Formula  Space group  Case  Method  Remark  Formation energy [eV]
HgZn2Te3  Pm  neutral Zn vacancy (site 3 of 4), 24-atom cell, from the pure elements  r²SCAN+D3(BJ)-ATM+SOC  -  1.96
MoBr3  Pmmn  neutral Br vacancy (site 3 of 4), 32-atom cell, Br-rich  DFT-HSE06  doubtful: it includes the strain energy of another functional's geometry  3.04
V2Ru  #139  neutral point defect Vac_Ru, 27-site supercell, μ_Ru at the Ru-rich limit  r²SCAN+D3(BJ)-ATM  -  3.41
Cu3Si  #59  neutral point defect Cu_Si, 32-site supercell, μ_Si at the Si-rich limit  DFT-PBEsol  -  0.55
CoPtNi6  #187  neutral point defect Pt_Ni (site 1 of 2), relative to the pure elements, supercell of 24 atoms  DFT-r2SCAN  -  -0.08
AgCu9  Cmmm  neutral C interstitial, 50-atom cell, Cu-rich  r²SCAN+SOC  doubtful: it includes the strain energy of another functional's geometry  2.23
Li3BiO4  #13  neutral point defect V_Li (site 2 of 3), relative to the pure elements, supercell of 32 atoms  DFT (LDA)  doubtful: it includes the strain energy of another functional's geometry  5.21
CuNi2GeO6  R3  neutral Ni vacancy (site 1 of 2), 40-atom cell, from the pure elements  AM05  doubtful: it includes the strain energy of another functional's geometry  2.43
ScPd2AgGa2  #164  neutral point defect V_Pd, relative to the pure elements, supercell of 36 atoms  rev-vdW-DF2  doubtful: it includes the strain energy of another functional's geometry  1.63
BeZnS2  Pna21  neutral Cu interstitial, 32-atom cell, from the pure elements  DFT-r2SCAN  -  3.81
InGaAl3P5  P1  neutral Ga vacancy, 40-atom cell, from the pure elements  PET-OMat-S (machine-learned potential)  -  4.50
Nb3WV2C6  #6  neutral point defect Vac_C (site 5 of 6), relative to the pure elements, supercell of 24 atoms  PET-OMAD-S (machine-learned potential)  -  -0.51
B3NPAs  Cm  neutral B-on-As antisite, 24-atom cell, from the pure elements  DFT-r2SCAN  -  0.42
GeTe  -  neutral point defect V_Te in a sheet, 36-site supercell, μ_Ge at the Ge-rich limit  DFT-HSE06  doubtful: it includes the strain energy of another functional's geometry  2.06
Ti10ZnSb5  #5  neutral point defect Ti_Sb (next to 10 Ti), relative to the pure elements, supercell of 32 atoms  DFT-r2SCAN  -  2.04
Ru2RhNi2Al5  #99  neutral point defect V_Ru (8-fold site), relative to the pure elements, supercell of 40 atoms  DFT (LDA)  doubtful: it includes the strain energy of another functional's geometry  1.43
Li2TiF6  #162  neutral point defect V_F, relative to the pure elements, supercell of 27 atoms  DFT-PBEsol  -  5.10
ordered GaP0.75As0.25  #17  neutral point defect P_As, relative to the pure elements, supercell of 32 atoms  DFT-PBEsol  -  -0.20
In7P4Sb3  #1  neutral point defect V_P (site 4 of 4), relative to the pure elements, supercell of 28 atoms  N12  doubtful: it includes the strain energy of another functional's geometry  2.37
GaBNP  #26  neutral point defect V_P, relative to the pure elements, supercell of 32 atoms  r²SCAN+D3(BJ)  doubtful: it includes the strain energy of another functional's geometry  3.21
RbNaIrF6  P312  neutral Li interstitial, 27-atom cell, from the pure elements  DFT-HSE06  doubtful: it includes the strain energy of another functional's geometry  -3.01
Ti4VO8  #12  neutral point defect Vac_Ti (site 1 of 3), relative to the pure elements, supercell of 26 atoms  r²SCAN+rVV10  -  3.13
Sr2SnI6  #166  neutral point defect H_i, relative to the pure elements, supercell of 36 atoms  rVV10  -  1.91
TaW2N3  P3m1  neutral W vacancy (site 3 of 4), 48-atom cell, from the pure elements  DFT-r2SCAN  -  0.53
BaAuAl6  #123  neutral point defect Au_Al (5-fold site), relative to the pure elements, supercell of 32 atoms  DFT-HSE06  doubtful: it includes the strain energy of another functional's geometry  -1.09
ordered In0.375Ga0.625Sb  #156  neutral point defect V_In (site 3 of 3), relative to the pure elements, supercell of 48 atoms  DFT-PBEsol  -  1.60
LiAgPb2Cl6  #146  neutral point defect O_i, relative to the pure elements, supercell of 40 atoms  DFT-PBEsol  -  0.80
Ba2Ag4BiAs3  #115  neutral point defect V_Ag (site 1 of 3), relative to the pure elements, supercell of 30 atoms  DFT-HSE06  doubtful: it includes the strain energy of another functional's geometry  1.00
NiNb2S6  #12  neutral point defect V_S (next to 2 Nb and 1 Ni), relative to the pure elements, supercell of 27 atoms  DFT-HSE06  doubtful: it includes the strain energy of another functional's geometry  2.41
Cs2GeSe4  #2  neutral point defect V_Cs (site 2 of 2), relative to the pure elements, supercell of 28 atoms  DFT-r2SCAN  -  3.95
Cs2PtCl4  #123  neutral point defect V_Cl, relative to the pure elements, supercell of 28 atoms  WC  doubtful: it includes the strain energy of another functional's geometry  3.21
Hf3Pt2PdZnIn2  Cm  neutral Pd-on-Hf antisite (6-fold site), 27-atom cell, from the pure elements  MACE-MPA-0 (machine-learned potential)  doubtful: a label or description may not fit the structure that was computed  1.09